Calculated properties

formula, symmetry, case, method, remark, result
monoclinic HfO2, P21/c, "Sr on Hf's site next to a vacancy of O, on the O site with 3 Hf neighbours at a mean 2.08 Å, net spin 1 μB at charge +1 and 0 μB at charge 0", r2SCAN, one charge is never the lowest (negative U); one charge would lose its carrier to a band, offset ΔQ of the potential energy curve minima for charge states +1 and 0 2.52 amu^½ Å; maximum atomic displacement between charge states +1 and 0 0.25 Å
the reactant complex of the gas-phase ligand exchange Ta(C2H5)(CH3)3Cl + Zn(C2H5)2 → Ta(C2H5)2(CH3)3 + Zn(C2H5)Cl, -, singlet, PW6B95-D3(BJ)//ωB97X-D3(BJ), not checked against measurements, ΔH(298 K) relative to separated reactants -24.8 kJ/mol
Br-passivated 2×1 Si(100) surface with each dimer atom capped by a single Br, -, "one impact of a neutral 5 eV H atom, incident along the surface normal, on a trajectory passing 0.93 Å from the Br atom 2.1 Å above the top and 0.70 Å from the Si atom at the top, substrate at 0 K, at the moment of maximum force on the projectile", PBEsol on r²SCAN geometries, "not checked against measurements; one trajectory, not a mean", potential energy change ΔE_pot from the resting slab and far-off projectile 4.02 eV
[BaF(H2O)7]+ (solvent: water), -, "trigonal dodecahedral, S = 0", B3LYP-D4/C-PCM with 12 explicit outer waters, -, number of hydrogen bonds accepted from outer-sphere water molecules 8
4H-SiC, No. 186, "complex formed by carbon on the silicon site and substitutional vanadium on the silicon site, S = 1 defect in 4H, Q = -1, occupying two Si_k sites, ~C1 symmetry", DD-PBE0 on HSE06 geometries, -, total carbon spin population 0.05 electrons; total silicon spin population 0.13 electrons; total vanadium spin population 1.82 electrons
pristine Rh(111), -, "ordered monolayer of the sulfonic acid C8H18O3S (R-SO3H → RSO3* + ½ H2, R = octyl), 3.22 molecules per square nanometre, with 1 in the computational cell", rev-vdW-DF2, this kind of calculation missed its lab check; such tilts were far too large, tilt angle of the tails relative to the surface normal 52 degrees
Al-terminated Al3Ti(110) slab with Ir substituted at one Al site 5.4 Å below the surface, -, -, r²SCAN+rVV10 on rescaled rev-vdW-DF2 geometries, the same calculation in rev-vdW-DF2 missed its lab check on pure metals, formation energy of substitutional Ir on the Al site (referenced to the elemental solids) -0.50 eV
α-cristobalite SiO2(101) with 4.9 single silanols per nm², -, "reaction O-AlMe(OH)* + H2O → O-Al(OH)2* + CH4 (co-reactant's ligand exchange; following O-H* + AlMe3 → O-AlMe2* + CH4 and then O-AlMe2* + H2O → O-AlMe(OH)* + CH4; the grafted Al is bonded to one O and one OH of the surface), 1.63 nm² cell", transition-state theory on RPBE//r²SCAN+rVV10, r2SCAN+rVV10 missed its lab check on barriers, base-10 logarithm of the forward reaction rate (s⁻¹ per vacant site) for the gaseous reactant at 1 Torr and 200 °C -4.5; base-10 logarithm of the forward reaction rate (s⁻¹ per vacant site) for the gaseous reactant at 1 Torr and 300 °C -3.5; base-10 logarithm of the forward reaction rate (s⁻¹ per vacant site) for the gaseous reactant at 1 Torr and 400 °C -2.7; log10(k/s⁻¹) from the adsorbed state at 100 °C -3.8; log10(k/s⁻¹) from the adsorbed state at 200 °C -0.3; log10(k/s⁻¹) from the adsorbed state at 300 °C 1.9
elementary step hfac* + NH3* → H(hfac)* + NH2* over Ir(100), -, "Hhfac: hexafluoroacetylacetone (enol), hfac: hexafluoroacetylacetonate", harmonic transition-state theory on rev-vdW-DF2, this method missed its lab check on barriers; a lower minimum lies just before the saddle, log10 of the forward reaction rate per site in s⁻¹ at unit coverages and 200 °C 2.7; log10 of the forward reaction rate per site in s⁻¹ at unit coverages and 300 °C 4.3; log10 of the forward reaction rate per site in s⁻¹ at unit coverages and 400 °C 5.5
Mo, Im-3m, "ordered alloy with Li on 1 of 16 Mo sites, neutral Mo15Li cell of symmetry Pm-3m", r2SCAN, -, average lattice constant a (per host unit cell) 3.139 Å
elementary step SiH3Cl* → SiH3* + Cl* on the Si termination of tetragonal MoSi2(112) at 16.9 nm⁻² F precoverage, -, simulation cell of 1.24 nm² in the surface plane, optB88-vdW//rev-vdW-DF2, "the same calculation in rev-vdW-DF2 missed its lab check on clean surfaces' barriers; the surface itself rearranges; the layer rearranges into a higher form than its reference, and a lower one may exist; the layer has a lower arrangement that the search missed; may include a further rebuilding of the surface", "Ea,rev (from separately adsorbed products) 1.65 eV"
intermediate of the gas-phase ligand exchange TaH3Cp2 + AlH3 → TaH4Cp + AlH2Cp, -, "singlet, with both the reactant and the product bonds", PBE0-D3(BJ)//ωB97X-D3(BJ), not checked against measurements, ΔH(298 K) relative to separated reactants -14.9 kJ/mol
amorphous gallium-zinc oxide (1:1 Ga:Zn), -, "Ga atom (bonded to 4 O; 2.74 Å from the defect) at interstitial H (charge -1; as H on metal; nearest metals Zn at 1.7 Å, Ga at 1.8 Å, Zn at 2.6 Å, Ga at 2.7 Å and Zn at 2.7 Å)", r2SCAN, "not checked against measurements; a learned potential made the glass; usually not the lowest form at this charge; without the cell's charged background, about 0.2 eV higher per unit of positive charge; with the core hole its sign may differ", "Ga 1s binding energy shift without final-state effects, relative to the Ga average in the defect-free film 0.59 eV; initial-state ΔBE(Ga 1s) vs. the same atom without the defect -0.04 eV"
an adatom of F on the S face on free-standing monolayer WSSe (Janus 2H), -, -, r²SCAN+rVV10, -, lowest-energy charge state for a mid-gap Fermi level 0.00 e
Ge (Fd-3m) with Be on 1.56% of the Ge sites (6.8×10²⁰ cm⁻³), -, "periodic array of neutral dopants, at the undoped r2SCAN lattice, no spin-orbit coupling, conduction band edge taken at L", HSE06 on r²SCAN geometries, not checked against measurements, "energy shift of the top of the valence band on doping, with the cores of the host atoms lined up 0.180 eV; band-unfolding weight of the VBM state 97 %; beryllium character of the valence band edge 1.8 %; host-core-aligned shift of the conduction band minimum (CBM) with doping 0.089 eV; spectral weight retained by the conduction band edge 96 %; Be share of the CB edge 0.5 %"
aqueous cleavage of the Si-N bond of Si(SiH3)2(NH2)-NHSiH3 (a cluster model of silicon-rich nitride) by water, -, "neat H₂O, associative path, 3 added explicit H₂O", ωB97M-V/C-PCM//B3LYP-D4, this method missed its lab check, Gibbs free energy change from the separated reactants to the product complex at 25 °C -17.7 kJ/mol